Computed values

DFT-HSE06 gives Li4AgNI2 [Immm, orthorhombic] a calculated smallest direct gap of 2.790 eV.
MACE-MPA-0 (machine-learned potential) gives BaIr2Ni [R-3m, rhombohedral] an elastic stiffness constant C44 of 9.05 GPa and a νH of 0.339.
r2SCAN+rVV10 predicts that Cu2Ag5 [C2/m] (on the lattice of Pt2Ag5) has a density of states within about 0.2 eV of the Fermi energy of 0.270 states/eV per atom.
r2SCAN+rVV10 predicts that TaMoSe2Te2 [P3m1, trigonal] (biaxial ε∥ = +1.6%, (0001) plane) (remark: without LO-TO splitting) has a highest Γ-point phonon frequency of 307 1/cm.
DFT (LDA) predicts that Zr2P2O [C2/m, monoclinic] (-3% biaxial (100) strain at constant perpendicular cell length) (remark: doubtful: the result may owe much to the strain of another method's geometry) has a density of states within about 0.2 eV of the Fermi energy of 0.164 states/eV per atom.
HLE17 gives ZnAl2SnO6 [R3, rhombohedral] (remark: doubtful) a hole effective mass (harmonic mean over directions) of 3.033 m_0.
DFT-PBEsol gives weberite-type La3TaO7 [Cmcm] (-1% uniaxial strain along [100]) (remark: without LO-TO splitting) a highest Γ-point phonon frequency of 837 1/cm.
PET-OMat-S (machine-learned potential) predicts that Sr2FeO2F2 [I4/mmm, tetragonal] (under uniaxial strain of -3.6% in the [110] direction, other dimensions fixed) (remark: without LO-TO splitting) has a highest Γ-point phonon frequency of 547 1/cm.
LAK predicts that V2O [P-3m1, trigonal] has a density of states within about 0.2 eV of the Fermi energy of 0.660 states/eV per atom and an average Fermi velocity of 2.626 10⁵ m/s.
rVV10 predicts that Zn4TeSeCl4 [C2/m, monoclinic] has a density of states within about 0.4 eV of the Fermi energy of 0.103 states/eV per atom.
DFT-HSE06 predicts that Ca4N2HCl [R-3m, rhombohedral] has a bulk modulus of 58 GPa.
PET-OMAD-S (machine-learned potential) predicts that ZrVCu2Ge4 [P4mm, tetragonal] has a lowest zone-centre optic mode frequency (negative when imaginary) of 96.33 1/cm.